Simulation summary

LDA predicts that a neutral Au vacancy in BaAu2O2 in #141 (supercell size: 30 atoms, reference: pure elements) (remark: doubtful: it includes the strain energy of another functional's geometry) has a formation energy of 0.56 eV.

WC gives theta-CuGa2 a density of states within about 0.2 eV of the Fermi level of 0.256 states/eV per atom and a mean Fermi velocity of 11.23 10⁵ m/s.

HSE06 predicts that the (010) surface plane of Pb3CdSnTe5 in #8 (slab thickness = 9.0 Å) has a theoretical band gap of 1.40 eV.

r²SCAN gives Au replacing Zn in Cu3Zn in #194 (1 out of 6) a substitution energy of 0.25 eV.

r²SCAN gives the (10-11) surface plane of Nb2Co3Zn2 in #166 (slab thickness = 10.7 Å) a theoretical band gap of 0.00 eV.

r²SCAN gives Sr2Au4InSi3 in #115 a density of states within about 0.4 eV of the Fermi level of 0.366 states/eV per atom.

LDA (VWN) gives a (101) film of V8Pt (about 11 Å thick ({310} on the underlying cubic axes), with Ta for the outermost V) a density of states within about 0.2 eV of the Fermi level of 1.006 states/eV per atom.

PBEsol gives Ge substituting for Co in Co2AlSi2 in P-3m1 (1 in 12) a density of states within about 0.4 eV of the Fermi level of 0.251 states/eV per atom.

HSE06 predicts that P replacing C (next to 3 Hf, 1 Nb and 2 Ta) in Hf3Ta4NbC8 in #10 (1 out of 16) has a density of states within about 0.4 eV of the Fermi level of 0.240 states/eV per atom.

PBEsol+SOC gives the (0001) surface plane of MnAu3 in #194 (slab thickness = 7.0 Å) (remark: not the ground state) a largest spin moment on one atom of 4.141 μB and a largest orbital moment on one atom, in size of 0.027 μB.

rev-vdW-DF2 predicts that the (101) surface plane of Ca5RhPd4 in #123 (slab thickness = 10.3 Å) has a work function of 2.97 eV.

PBEsol gives Y replacing In (4-fold site) in indium monotelluride (InTe) in #140 (1 out of 16) a substitution energy of -2.09 eV.

r²SCAN predicts that Ti3Mn8Ga in #156 has a density of states within about 0.4 eV of the Fermi level of 1.046 states/eV per atom.

r²SCAN predicts that a neutral native Ge interstitial in AuCu2GeTe4 in #121 (32-atom supercell) has a density of states within about 0.4 eV of the Fermi level of 0.291 states/eV per atom.

r2SCAN+SOC gives Ru replacing Ti in dititanium carbide (Ti2C) in #141 (1 out of 16) (remark: doubtful: it includes the strain energy of another functional's geometry) a substitution energy of 1.51 eV.

PBEsol gives Ga replacing Sn in ordered Sn0.2Ge0.8 in #88 (1 out of 6) a substitution energy of 0.02 eV.

vdW-DF2 gives a neutral Zr-on-Li antisite (site 1 of 2) in Li2MnZrSe4 in P2/m (32-atom cell) (remark: not the ground state) a density of states within about 0.4 eV of the Fermi level of 0.224 states/eV per atom, a spin polarisation near the Fermi level of -23.38 %, a net spin moment of the cell of 18.8 μB and a largest spin moment on one atom of 4.312 μB.

HSE06 predicts that BaSr3Pd in #36 (remark: doubtful: it includes the strain energy of another functional's geometry) has a formation energy of -0.32 eV per atom.

PBEsol predicts that the neutral Ar interstitial in ZrRh5Si in #123 (28-atom supercell) has a density of states within about 0.4 eV of the Fermi level of 0.732 states/eV per atom.

HSE06 gives the (11-20) surface plane of CsRbCd2P2 in #164 (slab thickness = 11.0 Å) an ionization potential of 3.87 eV.

r2SCAN+D3(BJ) gives neutral Sb on the Bi site (site 3 of 3) in ScBi3Sb2Te9 in #156 (supercell size: 45 atoms, reference: pure elements) a formation energy of 0.33 eV.

HSE06 predicts that the (100) surface plane of Y4Al2O in #139 (slab thickness = 4.5 Å) (remark: doubtful: it includes the strain energy of another functional's geometry) has a surface energy of 1.08 J/m².

HSE06 gives BaFeCuGa5 in #12 a net magnetic moment of 0.33 μB per atom.

PBEsol gives the (001) surface plane of Pd5Al2 in #15 (slab thickness = 3.6 Å) a work function of 4.47 eV.